Formula & Space group & Case & Theory & Remark & Result \\
\hline
trigonal Al$_2$In$_3$ScN$_6$ & No. 156 & neutral V$_{\mathrm{In}}$ (site 3 of 3), 36 atoms/cell & GGA-PBEsol & doubtful & total magnetic moment per cell 3 Bohr magnetons; maximum site-projected spin moment 0.511 Bohr magnetons \\
trigonal Ga$_3$InS$_4$ & No. 156 & neutral V$_{\mathrm{In}}$, 32 atoms/cell & r²SCAN+D3(BJ) & doubtful: the moment doesn't fit the electron count, so bands are partly filled on this k-mesh & total magnetic moment per cell 0.778 Bohr magnetons; maximum site-projected spin moment 0.177 Bohr magnetons \\
monoclinic BaS$_2$ & No. 15 & As$_{\mathrm{S}}$, As doping level: 6.25% & GGA-PBE & doubtful & total magnetic moment per cell 1 Bohr magnetons \\
rhombohedral InSbNi$_2$O$_6$ & No. 146 & neutral Sb$_{\mathrm{Ni}}$ (site 2 of 2), 40 atoms/cell & TPSS & not the ground state; doubtful: the moment doesn't fit the electron count, so bands are partly filled on this k-mesh & total magnetic moment per cell 13.36 Bohr magnetons; maximum site-projected spin moment 1.578 Bohr magnetons \\
tetragonal Zr$_3$HfO$_8$ & No. 115 & Ta$_{\mathrm{Zr}}$ (site 2 of 2), Ta doping level: 16.7% & GGA-PBE & - & total magnetic moment per cell 0.919 Bohr magnetons \\
potassium fluorotitanate & No. 147 & Ti$_\text{i}^{0}$ defect, calculated in a cell of 27 atoms & GGA-PBE & - & total magnetic moment per cell 2 Bohr magnetons; maximum site-projected spin moment 0.506 Bohr magnetons \\
calcite CaCO$_3$ & No. 167 & Al$_{\mathrm{C}}$, Al doping level: 25% & GGA-PBE & - & total magnetic moment per cell 1 Bohr magnetons; maximum site-projected spin moment 0.350 Bohr magnetons \\
4H-SiC & P63mc & neutral C interstitial, 32-atom cell & GGA-PBEsol & doubtful: the moment doesn't fit the electron count, so bands are partly filled on this k-mesh & total magnetic moment per cell 0.818 Bohr magnetons; maximum site-projected spin moment 0.335 Bohr magnetons \\
stishovite (SiO$_2$) & - & N$_{\mathrm{O}}$, 1 of 16 replaced & GGA-PBE & - & total magnetic moment per cell 1 Bohr magnetons; maximum site-projected spin moment 0.556 Bohr magnetons \\
tetragonal NbLaO$_4$ & - & Zr$_{\mathrm{La}}$, 1 of 4 replaced & GGA-PBEsol & doubtful: the moment doesn't fit the electron count, so bands are partly filled on this k-mesh & total magnetic moment per cell 0.768 Bohr magnetons; maximum site-projected spin moment 0.460 Bohr magnetons \\
triclinic Al$_2$InYSc$_2$N$_6$ & No. 1 & C$_{\mathrm{N}}$ (site 2 of 6), C doping level: 8.33% & DFT-LDA & - & total magnetic moment per cell 1 Bohr magnetons; maximum site-projected spin moment 0.555 Bohr magnetons \\
monoclinic SnGe$_2$O$_6$ & No. 15 & vanadium substitutional on Sn, 1 of 4 replaced & r²SCAN+D3(BJ) & - & total magnetic moment per cell 1 Bohr magnetons; maximum site-projected spin moment 0.750 Bohr magnetons \\
tetragonal Hf$_2$Rb$_2$O$_5$ & No. 123 & neutral V$_{\mathrm{Hf}}$, 36 atoms/cell & PW91 & doubtful: the moment doesn't fit the electron count, so bands are partly filled on this k-mesh & total magnetic moment per cell 2.894 Bohr magnetons; maximum site-projected spin moment 0.330 Bohr magnetons \\
ilmenite-type LiNbO3 & R-3 & Mo substituting for Nb, 1 in 8 & GGA-PBEsol & - & total magnetic moment per cell 0.999 Bohr magnetons \\
monoclinic SiGe$_5$N$_8$ & No. 9 & neutral V$_{\mathrm{Ge}}$ (site 3 of 5), 28 atoms/cell & r²SCAN & - & total magnetic moment per cell 4 Bohr magnetons; maximum site-projected spin moment 0.671 Bohr magnetons \\
AlAs & - & Cd$_{\mathrm{Al}}$, 1 of 27 replaced & r²SCAN & doubtful & total magnetic moment per cell 0.248 Bohr magnetons; maximum site-projected spin moment 0.017 Bohr magnetons \\
Sc3In2AlN6 & P3m1 & neutral N vacancy (site 4 of 6), 36-atom cell & GGA-PBE & doubtful: the moment doesn't fit the electron count, so bands are partly filled on this k-mesh & total magnetic moment per cell 0.875 Bohr magnetons; maximum site-projected spin moment 0.097 Bohr magnetons \\
4H-ZnS & - & neutral V$_{\mathrm{Zn}}$ (site 1 of 2), biaxially strained by +1.6% in the (0001) plane, cell of 32 atoms & GGA-PBEsol & doubtful: the moment doesn't fit the electron count, so bands are partly filled on this k-mesh & total magnetic moment per cell 0.567 Bohr magnetons; maximum site-projected spin moment 0.092 Bohr magnetons \\
orthorhombic VTa$_3$O$_{10}$ & No. 38 & Mo$_{\mathrm{Ta}}$ (site 3 of 3), 1 of 9 replaced & GGA-PBE & - & total magnetic moment per cell 1 Bohr magnetons; maximum site-projected spin moment 0.924 Bohr magnetons \\
beta-Si$_3$N$_4$ & - & neutral V$_{\mathrm{N}}$ (site 1 of 2), 28 atoms/cell & PBE+D3 & - & total magnetic moment per cell 1 Bohr magnetons; maximum site-projected spin moment 0.269 Bohr magnetons \\
rhombohedral YbNaS$_2$ & No. 166 & neutral V$_{\mathrm{Yb}}$, 28 atoms/cell & r²SCAN & 4f levels left out; 4f moments left out & total magnetic moment per cell 3 Bohr magnetons; maximum site-projected spin moment 0.264 Bohr magnetons \\
rhombohedral ZnGaInO$_4$ & No. 160 & Cd$_{\mathrm{Ga}}$, 1 of 4 replaced & PBE+D3 & doubtful & total magnetic moment per cell 0.000 Bohr magnetons; maximum site-projected spin moment 0.000 Bohr magnetons \\
TiSnO4 & F-43m & Sb substituting for Ti, 1 in 4 & GGA-PBE & - & total magnetic moment per cell 1 Bohr magnetons; maximum site-projected spin moment 0.395 Bohr magnetons \\
monoclinic Ga$_5$PAs$_4$ & No. 8 & neutral V$_{\mathrm{Ga}}$ (site 2 of 5), 30 atoms/cell & DFT-LDA & doubtful & total magnetic moment per cell 0.361 Bohr magnetons; maximum site-projected spin moment 0.132 Bohr magnetons \\
C15 Co$_2$Ti & No. 227 & Mo$_{\mathrm{Ti}}$, 1 of 8 replaced & GGA-PBE & doubtful & total magnetic moment per cell 2.991 Bohr magnetons \\
trigonal TiZrS$_4$ & No. 164 & neutral V$_{\mathrm{Ti}}$, 24 atoms/cell & vdW-DF-C09 & doubtful: the moment doesn't fit the electron count, so bands are partly filled on this k-mesh & total magnetic moment per cell 0.988 Bohr magnetons; maximum site-projected spin moment 0.162 Bohr magnetons \\
InGaSe2 & P-3m1 & Zn substituting for Ga, under -1.2% of biaxial strain in the (0001) plane, 1 in 8 & PBE+D3(BJ) & doubtful: the moment doesn't fit the electron count, so bands are partly filled on this k-mesh & total magnetic moment per cell 0.555 Bohr magnetons; maximum site-projected spin moment 0.021 Bohr magnetons \\
rhombohedral NbTaLi$_2$O$_6$ & No. 146 & Mo$_{\mathrm{Ta}}$, 1 of 4 replaced & DFT-LDA & doubtful & total magnetic moment per cell 0.332 Bohr magnetons; maximum site-projected spin moment 0.197 Bohr magnetons \\
rhombohedral NdLaH$_6$ & No. 166 & Y$_{\mathrm{Nd}}$, 1 of 4 replaced & WC & - & total magnetic moment per cell 9.469 Bohr magnetons; maximum site-projected spin moment 3.190 Bohr magnetons \\
orthorhombic CuBe$_3$O$_4$ & No. 38 & Cl$_{\mathrm{O}}$ (next to 4 Be), 1 of 16 replaced & r²SCAN & - & total magnetic moment per cell 3 Bohr magnetons; maximum site-projected spin moment 0.528 Bohr magnetons \\
YNbO4 & P21 & neutral Nb vacancy, 24-atom cell & revPBE & - & total magnetic moment per cell 1 Bohr magnetons; maximum site-projected spin moment 0.622 Bohr magnetons \\
rhombohedral AlGaP$_2$ & No. 160 & neutral Al$_{\mathrm{P}}$ (next to 1 Al and 3 Ga), 28 atoms/cell & GGA-PBEsol & doubtful: the moment doesn't fit the electron count, so bands are partly filled on this k-mesh & total magnetic moment per cell 1.743 Bohr magnetons; maximum site-projected spin moment 0.154 Bohr magnetons \\